PdPtCuIn in F-43m | DFT-r2SCAN | 4d orbital population per Pd atom (occupied states) 9.4 | occupied Pd 4d band centre relative to EF -3.11 eV | 5d orbital population per Pt atom (occupied states) 9.1 | occupied Pt 5d band centre relative to EF -3.34 eV | 3d orbital population per Cu atom (occupied states) 9.8 | occupied Cu 3d band centre relative to EF -2.43 eV
Nb1 Pt4 Rh1 in C2/m, #12 | DFT-r2SCAN | 4d orbital population per Nb atom (occupied states) 4.0 | occupied Nb 4d band centre relative to EF -3.59 eV | 4d orbital population per Rh atom (occupied states) 8.2 | occupied Rh 4d band centre relative to EF -2.83 eV | 5d orbital population per Pt atom (occupied states) 8.9 | occupied Pt 5d band centre relative to EF -3.78 eV
inverse spinel CuGa₂O₄ in P4₁22, #91 | r2SCAN+U | 2p orbital population per O atom (occupied states) 5.0 | centre of gravity of the occupied O 2p states with respect to the top of the valence band -3.23 eV
C10H18N4O6 in P-1 | r2SCAN+rVV10 | 2p orbital population per C atom (occupied states) 2.4 | centre of gravity of the occupied C 2p states with respect to the top of the valence band -5.47 eV | 1s orbital population per H atom (occupied states) 0.6 | centre of gravity of the occupied H 1s states with respect to the top of the valence band -6.01 eV | 2p orbital population per O atom (occupied states) 4.7 | centre of gravity of the occupied O 2p states with respect to the top of the valence band -3.80 eV
Ce1 Mg5 Ru2 in P4₂/ncm, #138 | DFT-r2SCAN | 5d orbital population per Ce atom (occupied states) 2.9 | occupied Ce 5d band centre relative to EF -2.68 eV | 4f orbital population per Ce atom (occupied states) 1.2 | occupied Ce 4f band centre relative to EF -1.67 eV | 4d orbital population per Ru atom (occupied states) 7.8 | occupied Ru 4d band centre relative to EF -2.30 eV
As2 F12 Mn1 O4 S2 in Fdd2, #43 | r2SCAN+U | 3p orbital population per S atom (occupied states) 2.2 | centre of gravity of the occupied S 3p states with respect to the top of the valence band -5.14 eV | 2p orbital population per O atom (occupied states) 4.7 | centre of gravity of the occupied O 2p states with respect to the top of the valence band -3.53 eV | 2p orbital population per F atom (occupied states) 5.6 | centre of gravity of the occupied F 2p states with respect to the top of the valence band -3.68 eV
Ti2Rh3 in I4/mmm | DFT-r2SCAN | 3d orbital population per Ti atom (occupied states) 2.7 | occupied Ti 3d band centre relative to EF -2.83 eV | 4d orbital population per Rh atom (occupied states) 8.3 | occupied Rh 4d band centre relative to EF -3.05 eV
C₉H₁₄N₂O₂S in P1̄, #2 | r2SCAN+rVV10 | 2p orbital population per N atom (occupied states) 3.7 | centre of gravity of the occupied N 2p states with respect to the top of the valence band -6.14 eV | 3p orbital population per S atom (occupied states) 4.4 | centre of gravity of the occupied S 3p states with respect to the top of the valence band -1.18 eV
Al1 Au1 Mg1 in Pnma, #62 | DFT-r2SCAN | 5d orbital population per Au atom (occupied states) 9.7 | occupied Au 5d band centre relative to EF -5.80 eV | 3p orbital population per Al atom (occupied states) 2.8 | occupied Al 3p band centre relative to EF -3.61 eV
Cu1 Sb2 Sr6 in P6̄2m, #189 | r2SCAN+rVV10 | 3d orbital population per Cu atom (occupied states) 9.9 | occupied Cu 3d band centre relative to EF -2.49 eV | 5s orbital population per Sb atom (occupied states) 1.8 | occupied Sb 5s band centre relative to EF -9.23 eV | 5p orbital population per Sb atom (occupied states) 5.0 | occupied Sb 5p band centre relative to EF -2.42 eV
Ag1 C2 O6 Tl2 in C2/m, #12 | DFT-r2SCAN | 2p orbital population per C atom (occupied states) 1.4 | centre of gravity of the occupied C 2p states with respect to the top of the valence band -6.52 eV | 2p orbital population per O atom (occupied states) 4.7 | centre of gravity of the occupied O 2p states with respect to the top of the valence band -3.75 eV
Ba3 Ho2 O9 W1 in P3̄m1, #164 | DFT-r2SCAN | 2p orbital population per O atom (occupied states) 5.0 | centre of gravity of the occupied O 2p states with respect to the top of the valence band -1.86 eV